Calculated properties

3C-SiC (F-43m), Mo on Si's site, 3C polytype, charge 0, spin 1, about Td symmetry, nucleus: Si with 4 C at 1.88 to 1.89 Å, 6.17 Å from the atom with the most spin, mean of 12 alike | HSE06 (remark: the isotropic part lacks core polarization) | eigenvalue of A(²⁹Si) closest to zero: -0.85 MHz | middle principal silicon-29 HFC value by magnitude: -0.86 MHz | ²⁹Si HF tensor principal value Aii (largest in magnitude): -1.05 MHz